At the HSE06 level, an O vacancy near the interface of amorphous HfO2 on amorphous InGaZn4O7 (0.2 Å into the amorphous HfO2 from interface 1) (remark: one site in one model; shallow levels aren't counted; the defect moves or rebonds away from this site; a lower structure may be missing) shows a lowest-formation-energy charge state across the whole amorphous InGaZn4O7 band gap of 2 e.